Computed values

According to r²SCAN, W substituting for Hf in Hf4Co7Ge6 (Im-3m) (1 in 8) (remark: doubtful: the cells may be in different spin or electronic states, so their differences needn't come from the stated change) has a near-Fermi-level density of states (DOS, window half-width ≈ 0.4 eV) of 0.419 states/eV per atom.
According to HSE06, a neutral W vacancy (next to 4 Mo and 4 W) in NbW3Mo2 (P4/mmm) (24-atom cell) has a near-Fermi-level density of states (DOS, window half-width ≈ 0.4 eV) of 0.500 states/eV per atom.
At the LDA level, a 2D sheet of HfZr2TiS8 (Pm) (2 layers) shows a calculated energy gap of 0.57 eV.
At the LDA level, palladium incorporated on the lead sublattice in β-PbO (1 in 16) (remark: doubtful: it includes the strain energy of another functional's geometry) shows an energy of substitution of 2.64 eV.
According to r²SCAN, Sc3NiIn2 (P4/mmm) has a total magnetic moment per atom of 0.10 Bohr magnetons per atom.
According to HSE06+D3(BJ), Mn2CoO6 (C2/m) (remark: not the ground state) has a maximum local spin moment of 2.807 μB.
At the r²SCAN level, S substituting for C (next to 2 Ge and 2 Si) in Ge3Si7C2 (Cm) (1 in 6) shows an energy of substitution of -0.21 eV.
At the PBEsol level, a neutral Sn interstitial in Sr5Sn3 (Fmmm) (32-atom cell, Sn-rich) shows a formation energy E_f of 0.38 eV.
At the HSE06 level, ScAg2InO4 (10-10) (P-3m1) (14.0 Å film) shows a calculated lowest direct bandgap of 2.535 eV.
At the r²SCAN level, AlGa3Si2O10 (Cm) shows a frequency of the highest optical mode at Γ in the computed cell of 949.5 cm-1 and an excess enthalpy over a mechanical mixture of Cmcm Al2SiO5 and Cmcm Ga2SiO5 of 4.632 meV per atom.
At the r2SCAN+SOC level, BaCu2In (11-20) (R-3m) (4.5 Å film) shows a near-Fermi-level density of states (DOS, window half-width ≈ 0.2 eV) of 0.862 states/eV per atom.
At the PBEsol level, neutral aluminum on the titanium site (site 2 of 3) in Ti3TaCoAl5 (P4mm) (40-atom cell) shows a near-Fermi-level density of states (DOS, window half-width ≈ 0.4 eV) of 0.674 states/eV per atom.